Calculated properties

Calculations on YbZn2As2 in P-3m1, #164 with r2SCAN yield a resistivity times mean free path along worst axis of 284 ×10⁻¹⁶ Ω m².
Calculations on Rh5CuZn4 in P4/mmm with r2SCAN yield a Curie Weiss temperature of 142 K.